DFT (r2SCAN) run on Ca2Ag3AlSn4 (P-4m2, tetragonal) finished: imaginary part of the interband dielectric function at 3 eV = 17, imaginary part of the interband dielectric function at 5 eV = 4.5
DFT (r2SCAN) run on scandium arsenate (Cmcm, orthorhombic) finished: principal EFG component V_zz at the Sc site = -5.60 ×10²¹ V/m², η of the EFG at Sc = 0.48, magnitude of C_Q(Sc) = 29.8 MHz, frequency of the uppermost Sc NQR line = 6.23 MHz, principal EFG component V_zz at the As site = -5.20 ×10²¹ V/m², η of the EFG at As = 0.57
DFT (r2SCAN) run on Ba4GaBi (C2/c, monoclinic) finished: Fermi-level density of states g(E_F) in the presence of SOC = 0.41 per eV per atom
DFT (r2SCAN) run on V12GaGe3 (Pmmm, orthorhombic) finished: resistivity–mean free path product along the worst axis = 11.8 ×10⁻¹⁶ Ω m², spin polarisation of the current = -13 %
r²SCAN+U run on Rb3VF6 (C2/m, monoclinic) finished: dE_g/dP = -7.6 meV/GPa, theoretical band-gap deformation potential dE_g/d ln V = 0.28 eV, theoretical volume deformation potential of the minimum direct band gap = 0.28 eV, d(log moment)/d(log volume) = 0.02, bulk modulus under hydrostatic loading = 36.3 GPa
DFT (r2SCAN) run on V6CrSi (Pm-3, cubic) finished: K_0 = 186 GPa
DFT (r2SCAN) run on Ba2LaPtO6 (Fm-3m, cubic) finished: average Ba Bader charge = 1.59 e, average La Bader charge = 2.05 e, average Pt Bader charge = 1.84 e, average O Bader charge = -1.18 e
DFT (r2SCAN) run on Pd3PtZn (C2/c, monoclinic) finished: V/N = 14.7 Å^3/atom
DFT (r2SCAN) run on Cu7Zn4Al (P-1, triclinic) finished: elastic stiffness constant C24 = -6.1 GPa, elastic stiffness constant C25 = 6.7 GPa, elastic stiffness constant C26 = 0.4 GPa, elastic stiffness constant C34 = 5.7 GPa, elastic stiffness constant C35 = 1.2 GPa, elastic stiffness constant C36 = 6.5 GPa
DFT (r2SCAN) run on TiRhZnIn (F-43m, cubic) finished: mean Bader atomic volume of titanium = 10.7 Å³, mean Bader atomic volume of rhodium = 21.0 Å³, mean Bader atomic volume of zinc = 14.4 Å³, mean Bader atomic volume of indium = 17.0 Å³
DFT (r2SCAN) run on MgTi2Co3 (P4/mmm, tetragonal) finished: principal EFG component V_zz at the Mg site = -0.48 ×10²¹ V/m², η of the EFG at Mg = 0.00, magnitude of C_Q(Mg) = 2.32 MHz, frequency of the uppermost Mg NQR line = 0.697 MHz, principal EFG component V_zz at the Ti site = 0.87 ×10²¹ V/m², η of the EFG at Ti = 0.00
r²SCAN+rVV10 run on AuInSb (P3m1, trigonal) finished: Fermi-level density of states g(E_F) in the presence of SOC = 0.50 per eV per atom
r²SCAN+U shifted to the HSE06 gap run on Sr2CrAmO6 (P21/c, monoclinic) finished: RI (long-wavelength limit) = 2.51, optical permittivity ε_opt = 6.31, refractive index at a wavelength of 589 nm = 3.42, double refraction at long wavelengths = 0.009, birefringence at 589 nm = 0.100, optical absorption edge at 1 μm⁻¹ (direct transitions only) = 1.86 eV
r²SCAN+rVV10 run on Tl3Bi2CrTe6 (C2/m, monoclinic) finished: Cr–Te nearest-neighbor distance = 2.81 Å, Bi–Te nearest-neighbor distance = 3.12 Å, Tl–Te nearest-neighbor distance = 3.34 Å
DFT (r2SCAN) run on Ti4AuSnN2 (P-6m2, hexagonal) finished: formation energy = -1.19 eV atom⁻¹
r²SCAN+rVV10 run on Sr2P2Se6 (P21/c, monoclinic) finished: principal EFG component V_zz at the Sr site = -1.74 ×10²¹ V/m², η of the EFG at Sr = 0.45, magnitude of C_Q(Sr) = 12.8 MHz, frequency of the uppermost Sr NQR line = 2.10 MHz, principal EFG component V_zz at the P site = 0.38 ×10²¹ V/m², η of the EFG at P = 0.89
r²SCAN+rVV10 run on C26H22Bi2Br6S4 (P-1) finished: hole effective mass along a direction 18° from [111] = 3.0 m₀, hole effective mass along a direction 28° from [10−1] = 13 m₀
DFT (r2SCAN) run on CaYRu4 (F-43m, cubic) finished: unscreened Drude plasma energy = 5.17 eV, energy of the lowest-lying plasmon = 10.11 eV, plasmonic quality factor −ε_1/ε_2 at 633 nm = 0.73, solar-weighted absorptance of an optically thick sample = 29 %, T_vis of a 10 nm film = 16 %, average imaginary part of the interband relative permittivity (800–2500 nm) = 54
DFT (r2SCAN) run on V4MnGa (P4/mmm, tetragonal) finished: formation energy = -0.17 eV atom⁻¹
DFT (r2SCAN) run on YTaNi2Sn2 (Pmn21, orthorhombic) finished: n(Sn 5s) per atom summed over filled states = 1.3, mean energy of the filled tin 5s states measured from the valence band edge = -7.71 eV, n(Sn 5p) per atom summed over filled states = 3.1, mean energy of the filled tin 5p states measured from the valence band edge = -2.57 eV
DFT (r2SCAN) run on La5Ir2Ag (I4/mcm, tetragonal) finished: d(log moment)/d(log volume) = -3.01, bulk modulus under hydrostatic loading = 43.3 GPa
DFT (r2SCAN) run on BaLa2RuO7 (P21/c, monoclinic) finished: Pugh's ratio B/G = 1.90, longitudinal wave velocity = 5.07 km s⁻¹, transverse elastic wave velocity v_t = 2.82 km s⁻¹, Debye velocity = 3.14 km s⁻¹, θ_D = 385 K, minimum lattice thermal conductivity κ_min = 1.0 W/(m·K)
DFT (r2SCAN) run on Rb3Sr2PuO6 (C2/m, monoclinic) finished: spacing between the uppermost valence band and the next one of like spin = 0.00 eV
hybrid DFT (HSE06) run on K2Ru(OH)6 (P-1, triclinic) finished: theoretical smallest direct band-gap energy E_g,dir = 2.49 eV